Relaxed structures from a DFT study of NH2NH adsorbed on Mo(110) precovered with 1.1 C6H6 per nm²

They can include metastable forms and reference structures, such as a clean host or a free molecule. Learned potentials proposed many of the starting structures, and made any amorphous part.

A slab (C12H15Mo100N2), relaxed in rev-vdW-DF2 with the first 50 atoms held:
129
Lattice="13.6343 0 0 -4.5448 12.8545 0 0 0 22.5" pbc="T T F"
Mo 0 0 6
Mo 2.727 0 6
Mo 5.454 0 6
Mo 8.181 0 6
Mo 10.907 0 6
Mo -0.909 2.571 6
Mo 1.818 2.571 6
Mo 4.545 2.571 6
Mo 7.272 2.571 6
Mo 9.998 2.571 6
Mo -1.818 5.142 6
Mo 0.909 5.142 6
Mo 3.636 5.142 6
Mo 6.363 5.142 6
Mo 9.089 5.142 6
Mo -2.727 7.713 6
Mo 0 7.713 6
Mo 2.727 7.713 6
Mo 5.454 7.713 6
Mo 8.181 7.713 6
Mo -3.636 10.284 6
Mo -0.909 10.284 6
Mo 1.818 10.284 6
Mo 4.545 10.284 6
Mo 7.272 10.284 6
Mo 0.909 1.286 8.226
Mo 3.636 1.286 8.226
Mo 6.363 1.286 8.226
Mo 9.089 1.286 8.226
Mo 11.816 1.286 8.226
Mo 0 3.856 8.226
Mo 2.727 3.856 8.226
Mo 5.454 3.856 8.226
Mo 8.181 3.856 8.226
Mo 10.907 3.856 8.226
Mo -0.909 6.427 8.226
Mo 1.818 6.427 8.226
Mo 4.545 6.427 8.226
Mo 7.272 6.427 8.226
Mo 9.999 6.427 8.226
Mo -1.818 8.998 8.226
Mo 0.909 8.998 8.226
Mo 3.636 8.998 8.226
Mo 6.363 8.998 8.226
Mo 9.089 8.998 8.226
Mo -2.727 11.569 8.226
Mo 0 11.569 8.226
Mo 2.727 11.569 8.226
Mo 5.454 11.569 8.226
Mo 8.181 11.569 8.226
Mo 5.46 -0.001 10.438
Mo 13.626 0.002 10.443
Mo -0.905 2.566 10.445
Mo 1.801 2.564 10.417
Mo 7.28 2.58 10.44
Mo 0.909 5.136 10.445
Mo 9.093 5.136 10.443
Mo -2.723 7.709 10.443
Mo 2.748 7.709 10.443
Mo 5.45 7.732 10.427
Mo -0.909 10.274 10.439
Mo 7.277 10.277 10.444
Mo 8.173 0.016 10.458
Mo 4.541 2.571 10.479
Mo 10.01 2.561 10.472
Mo 3.636 5.135 10.472
Mo 11.806 5.146 10.463
Mo 6.348 5.155 10.474
Mo -0.004 7.727 10.467
Mo 8.191 7.705 10.466
Mo -3.619 10.281 10.471
Mo 1.803 10.283 10.463
Mo 4.531 10.299 10.465
Mo -1.812 12.846 10.473
Mo 6.367 12.846 10.452
Mo 7.255 6.446 12.543
Mo 0.897 1.281 12.6
Mo 3.586 1.331 12.581
Mo 9.107 1.264 12.586
Mo 11.833 1.274 12.608
Mo 0.021 3.839 12.579
Mo 10.924 3.807 12.567
Mo 5.527 3.882 12.64
Mo 8.181 3.863 12.569
Mo -0.882 6.42 12.649
Mo 1.801 6.449 12.568
Mo 0.976 8.992 12.571
Mo 3.673 8.951 12.589
Mo 6.35 8.983 12.59
Mo 9.07 9.017 12.648
Mo -2.753 11.621 12.562
Mo 5.481 11.56 12.584
Mo 8.173 11.574 12.596
Mo 6.359 1.292 12.692
Mo 2.689 3.871 12.67
Mo 4.498 6.403 12.689
Mo 9.99 6.407 12.714
Mo -1.814 9.01 12.702
Mo 0.022 11.576 12.663
Mo 2.756 11.553 12.742
N 4.711 4.957 14.336
C 4.794 0.534 14.595
H 3.903 1.156 14.843
N 3.438 4.376 14.76
C -2.129 6.389 14.785
C -1.287 7.576 14.773
C 9.486 7.827 14.781
C 10.329 9.017 14.77
C 0.06 11.959 14.848
C 7.24 0.292 14.864
C 6.089 1.147 14.879
C 10.077 6.521 14.932
C -1.874 8.887 14.913
C 1.227 11.128 14.867
C 2.561 11.7 14.929
H -1.686 5.452 15.133
H -0.255 7.466 15.12
H 8.455 7.94 15.129
H 9.886 9.953 15.123
H 8.197 0.713 15.196
H 2.858 5.074 15.249
H 5.297 5.169 15.154
H 1.124 10.092 15.212
H 6.153 2.132 15.344
H -0.864 11.628 15.326
H 3.593 3.569 15.381
H 9.512 5.727 15.419
H -1.318 9.661 15.442
H 3.358 11.12 15.401

A slab (C12H15Mo100N2), relaxed in rev-vdW-DF2 with the first 50 atoms held:
129
Lattice="13.6343 0 0 -4.5448 12.8545 0 0 0 22.5" pbc="T T F"
Mo 0 0 6
Mo 2.727 0 6
Mo 5.454 0 6
Mo 8.181 0 6
Mo 10.907 0 6
Mo -0.909 2.571 6
Mo 1.818 2.571 6
Mo 4.545 2.571 6
Mo 7.272 2.571 6
Mo 9.998 2.571 6
Mo -1.818 5.142 6
Mo 0.909 5.142 6
Mo 3.636 5.142 6
Mo 6.363 5.142 6
Mo 9.089 5.142 6
Mo -2.727 7.713 6
Mo 0 7.713 6
Mo 2.727 7.713 6
Mo 5.454 7.713 6
Mo 8.181 7.713 6
Mo -3.636 10.284 6
Mo -0.909 10.284 6
Mo 1.818 10.284 6
Mo 4.545 10.284 6
Mo 7.272 10.284 6
Mo 0.909 1.286 8.226
Mo 3.636 1.286 8.226
Mo 6.363 1.286 8.226
Mo 9.089 1.286 8.226
Mo 11.816 1.286 8.226
Mo 0 3.856 8.226
Mo 2.727 3.856 8.226
Mo 5.454 3.856 8.226
Mo 8.181 3.856 8.226
Mo 10.907 3.856 8.226
Mo -0.909 6.427 8.226
Mo 1.818 6.427 8.226
Mo 4.545 6.427 8.226
Mo 7.272 6.427 8.226
Mo 9.999 6.427 8.226
Mo -1.818 8.998 8.226
Mo 0.909 8.998 8.226
Mo 3.636 8.998 8.226
Mo 6.363 8.998 8.226
Mo 9.089 8.998 8.226
Mo -2.727 11.569 8.226
Mo 0 11.569 8.226
Mo 2.727 11.569 8.226
Mo 5.454 11.569 8.226
Mo 8.181 11.569 8.226
Mo 13.622 -0.001 10.441
Mo 1.813 2.575 10.445
Mo 10.01 2.582 10.447
Mo 0.928 5.135 10.447
Mo 9.083 5.147 10.438
Mo 3.634 5.15 10.441
Mo 10.901 7.718 10.436
Mo -0.91 10.297 10.44
Mo 1.809 10.263 10.438
Mo 4.536 10.29 10.448
Mo 2.713 0.009 10.474
Mo 8.175 0.005 10.483
Mo 10.902 0.021 10.461
Mo -0.899 2.561 10.456
Mo 4.532 2.571 10.464
Mo 7.282 2.568 10.466
Mo -1.809 5.137 10.472
Mo 6.355 5.149 10.461
Mo -0.013 7.717 10.457
Mo 2.716 7.708 10.458
Mo 5.445 7.718 10.453
Mo 8.186 7.704 10.457
Mo -3.621 10.286 10.458
Mo 7.289 10.275 10.463
Mo 0.921 12.842 10.463
Mo 3.701 1.243 12.614
Mo 11.777 1.296 12.596
Mo 10.867 3.842 12.57
Mo 5.471 3.867 12.58
Mo 8.188 3.891 12.56
Mo -0.876 6.413 12.577
Mo 4.543 6.438 12.586
Mo 1.813 6.452 12.582
Mo 7.245 6.451 12.582
Mo 0.912 9.008 12.586
Mo 3.632 9.018 12.599
Mo 6.327 9.012 12.594
Mo -2.757 11.576 12.581
Mo 0.003 11.567 12.567
Mo 5.482 11.552 12.582
Mo 8.165 11.589 12.573
Mo 9.068 1.231 12.687
Mo 0.908 1.299 12.685
Mo 6.347 1.368 12.669
Mo -0.034 3.878 12.745
Mo 2.71 3.858 12.681
Mo 9.987 6.451 12.683
Mo -1.827 9.005 12.673
Mo 9.062 9.018 12.746
Mo 2.768 11.534 12.662
N 7.644 0.949 14.341
C 2.502 2.069 14.604
C -2.028 7.229 14.604
H 3.392 1.439 14.849
N 2.933 12.41 14.751
C 1.212 1.441 14.873
C 0.05 2.28 14.871
C 2.672 3.496 14.871
C 0.17 3.729 14.937
C 1.499 4.312 14.89
H -1.138 6.606 14.851
C 10.313 6.604 14.873
C 9.156 7.447 14.887
C -1.854 8.658 14.861
C 9.276 8.893 14.937
C -3.029 9.479 14.859
H 7.627 1.568 15.161
H 12.734 1.846 15.204
H 1.6 5.352 15.222
H 8.206 7.016 15.222
H -2.929 10.519 15.192
H 1.165 0.45 15.327
H 3.601 3.865 15.31
H 10.263 5.611 15.324
H -0.934 9.023 15.322
H 3.753 12.074 15.274
H 2.084 12.305 15.324
H -0.63 4.289 15.428
H 8.474 9.468 15.405

A slab (C12H15Mo100N2), relaxed in rev-vdW-DF2 with the first 50 atoms held:
129
Lattice="13.6343 0 0 -4.5448 12.8545 0 0 0 22.5" pbc="T T F"
Mo 0 0 6
Mo 2.727 0 6
Mo 5.454 0 6
Mo 8.181 0 6
Mo 10.907 0 6
Mo -0.909 2.571 6
Mo 1.818 2.571 6
Mo 4.545 2.571 6
Mo 7.272 2.571 6
Mo 9.998 2.571 6
Mo -1.818 5.142 6
Mo 0.909 5.142 6
Mo 3.636 5.142 6
Mo 6.363 5.142 6
Mo 9.089 5.142 6
Mo -2.727 7.713 6
Mo 0 7.713 6
Mo 2.727 7.713 6
Mo 5.454 7.713 6
Mo 8.181 7.713 6
Mo -3.636 10.284 6
Mo -0.909 10.284 6
Mo 1.818 10.284 6
Mo 4.545 10.284 6
Mo 7.272 10.284 6
Mo 0.909 1.286 8.226
Mo 3.636 1.286 8.226
Mo 6.363 1.286 8.226
Mo 9.089 1.286 8.226
Mo 11.816 1.286 8.226
Mo 0 3.856 8.226
Mo 2.727 3.856 8.226
Mo 5.454 3.856 8.226
Mo 8.181 3.856 8.226
Mo 10.907 3.856 8.226
Mo -0.909 6.427 8.226
Mo 1.818 6.427 8.226
Mo 4.545 6.427 8.226
Mo 7.272 6.427 8.226
Mo 9.999 6.427 8.226
Mo -1.818 8.998 8.226
Mo 0.909 8.998 8.226
Mo 3.636 8.998 8.226
Mo 6.363 8.998 8.226
Mo 9.089 8.998 8.226
Mo -2.727 11.569 8.226
Mo 0 11.569 8.226
Mo 2.727 11.569 8.226
Mo 5.454 11.569 8.226
Mo 8.181 11.569 8.226
Mo 1.823 2.552 10.45
Mo 10.001 2.565 10.439
Mo 3.65 5.138 10.444
Mo 6.367 5.162 10.421
Mo 5.455 7.713 10.446
Mo 10.901 7.696 10.445
Mo -0.902 10.276 10.44
Mo 7.278 10.285 10.447
Mo 3.633 12.842 10.449
Mo 5.448 0.011 10.469
Mo 10.891 0.003 10.455
Mo 13.614 0.014 10.454
Mo 4.552 2.566 10.479
Mo 7.273 2.571 10.481
Mo 12.718 2.582 10.458
Mo -1.8 5.145 10.451
Mo 0.913 5.13 10.455
Mo 9.101 5.135 10.468
Mo -0.016 7.708 10.459
Mo 2.713 7.721 10.462
Mo 8.182 7.72 10.453
Mo -3.623 10.281 10.457
Mo 1.817 10.299 10.451
Mo 4.559 10.28 10.461
Mo -1.817 12.839 10.456
Mo 6.368 1.219 12.631
Mo 0.974 1.274 12.591
Mo 0.022 3.832 12.597
Mo 2.691 3.882 12.585
Mo 8.142 3.904 12.587
Mo -0.892 6.417 12.582
Mo 1.85 6.399 12.585
Mo 4.563 6.408 12.599
Mo 7.276 6.437 12.595
Mo 9.986 6.439 12.568
Mo 3.67 8.974 12.581
Mo 6.365 8.979 12.608
Mo 9.072 8.996 12.589
Mo 5.479 11.548 12.588
Mo 8.194 11.534 12.578
Mo -2.769 11.596 12.608
Mo 2.743 11.552 12.573
Mo 3.648 1.35 12.671
Mo 9.093 1.291 12.688
Mo 11.844 1.258 12.734
Mo 10.922 3.848 12.679
Mo 5.425 3.908 12.658
Mo -1.826 8.987 12.667
Mo 0.954 8.966 12.731
Mo -0.008 11.506 12.671
N 5.091 1.653 14.32
C 9.338 3.074 14.605
C -1.638 10.674 14.6
N 5.213 3.044 14.748
C -0.627 8.427 14.825
C 10.342 0.824 14.867
C 11.672 1.408 14.921
C 9.166 1.645 14.872
C 11.792 2.856 14.856
H 8.464 3.718 14.858
C 10.634 3.7 14.865
C 0.7 9.016 14.922
C -1.804 9.247 14.859
C 0.816 10.458 14.884
H -2.519 11.301 14.87
C -0.34 11.306 14.854
H 5.117 1.035 15.144
H -0.722 7.379 15.142
H -0.889 3.287 15.19
H 4.366 3.355 15.245
H 1.764 10.887 15.228
H 5.702 12.64 15.205
H 10.681 4.688 15.327
H -2.724 8.868 15.306
H 12.476 0.837 15.389
H 8.257 1.276 15.35
H 6.032 3.169 15.359
H 1.502 8.436 15.383
H -0.327 12.26 15.384

A slab (C12H15Mo100N2), relaxed in rev-vdW-DF2 with the first 50 atoms held:
129
Lattice="13.6343 0 0 -4.5448 12.8545 0 0 0 22.5" pbc="T T F"
Mo 0 0 6
Mo 2.727 0 6
Mo 5.454 0 6
Mo 8.181 0 6
Mo 10.907 0 6
Mo -0.909 2.571 6
Mo 1.818 2.571 6
Mo 4.545 2.571 6
Mo 7.272 2.571 6
Mo 9.998 2.571 6
Mo -1.818 5.142 6
Mo 0.909 5.142 6
Mo 3.636 5.142 6
Mo 6.363 5.142 6
Mo 9.089 5.142 6
Mo -2.727 7.713 6
Mo 0 7.713 6
Mo 2.727 7.713 6
Mo 5.454 7.713 6
Mo 8.181 7.713 6
Mo -3.636 10.284 6
Mo -0.909 10.284 6
Mo 1.818 10.284 6
Mo 4.545 10.284 6
Mo 7.272 10.284 6
Mo 0.909 1.286 8.226
Mo 3.636 1.286 8.226
Mo 6.363 1.286 8.226
Mo 9.089 1.286 8.226
Mo 11.816 1.286 8.226
Mo 0 3.856 8.226
Mo 2.727 3.856 8.226
Mo 5.454 3.856 8.226
Mo 8.181 3.856 8.226
Mo 10.907 3.856 8.226
Mo -0.909 6.427 8.226
Mo 1.818 6.427 8.226
Mo 4.545 6.427 8.226
Mo 7.272 6.427 8.226
Mo 9.999 6.427 8.226
Mo -1.818 8.998 8.226
Mo 0.909 8.998 8.226
Mo 3.636 8.998 8.226
Mo 6.363 8.998 8.226
Mo 9.089 8.998 8.226
Mo -2.727 11.569 8.226
Mo 0 11.569 8.226
Mo 2.727 11.569 8.226
Mo 5.454 11.569 8.226
Mo 8.181 11.569 8.226
Mo 8.19 0.002 10.447
Mo 1.826 2.578 10.449
Mo 6.365 5.139 10.442
Mo 11.821 5.122 10.438
Mo 2.717 7.723 10.441
Mo 8.196 7.721 10.446
Mo 1.835 10.293 10.424
Mo 7.268 10.273 10.446
Mo -4.537 12.848 10.443
Mo 2.723 0.012 10.458
Mo -0.901 2.556 10.459
Mo 4.543 2.552 10.453
Mo 7.256 2.573 10.457
Mo 9.98 2.584 10.454
Mo 0.896 5.137 10.454
Mo 3.647 5.132 10.463
Mo 9.082 5.154 10.463
Mo -2.71 7.691 10.476
Mo -0.004 7.717 10.472
Mo 5.464 7.707 10.466
Mo -0.912 10.289 10.48
Mo 4.55 10.288 10.452
Mo 9.989 10.283 10.457
Mo 0.921 12.85 10.466
Mo 6.376 12.85 10.458
Mo 3.65 1.277 12.582
Mo 6.393 1.26 12.589
Mo 9.111 1.256 12.587
Mo 11.777 1.319 12.602
Mo -0.008 3.888 12.589
Mo 2.716 3.851 12.578
Mo 10.953 3.858 12.585
Mo 1.852 6.396 12.577
Mo 10.001 6.385 12.572
Mo 4.486 6.462 12.615
Mo -1.868 8.963 12.646
Mo 3.62 8.999 12.595
Mo 6.352 9.006 12.573
Mo 9.103 8.979 12.575
Mo 0.044 11.561 12.565
Mo 2.74 11.565 12.606
Mo 5.443 11.567 12.584
Mo 0.913 1.267 12.676
Mo 8.211 3.827 12.735
Mo 5.47 3.852 12.683
Mo 7.271 6.42 12.678
Mo -0.849 6.452 12.695
Mo 0.966 8.976 12.657
Mo -2.681 11.533 12.749
Mo 8.196 11.568 12.677
N -1.04 7.902 14.341
C 12.947 0.506 14.612
C 5.666 5.615 14.605
N 0.229 8.501 14.752
C 1.765 0.292 14.871
C 0.607 1.132 14.869
H 12.062 1.135 14.864
C 6.689 3.377 14.875
C 8.012 3.973 14.93
C 5.508 4.187 14.873
C 8.119 5.42 14.872
H 4.776 6.238 14.86
C 6.955 6.253 14.867
C 9.405 11.115 14.881
C -2.9 11.7 14.939
C 8.232 11.932 14.87
H 2.719 0.724 15.198
H 6.601 2.335 15.206
H 9.069 5.859 15.202
H -1.621 7.702 15.165
H 9.307 10.073 15.21
H 0.654 2.132 15.305
H 4.589 3.813 15.327
H 6.991 7.245 15.321
H 0.814 7.822 15.259
H 0.069 9.33 15.341
H 7.306 11.565 15.317
H 8.822 3.406 15.393
H -2.102 11.134 15.424
